Simulation summary

[HSE06 on r2SCAN geometries] low-density non-crystalline InGaZnO4 (mass density 5.53 g/cm³), O atom (bonded to 3 In and 1 Zn; 3.86 Å from the defect) at interstitial H (charge +1; as a hydroxyl; nearest metals Zn at 2.4 Å, Ga at 2.5 Å, Ga at 2.5 Å, In at 2.6 Å and In at 3.0 Å) (remark: such values missed their lab check; a learned potential made the glass): ¹⁷O quadrupole coupling constant (C_Q) = -2.64 MHz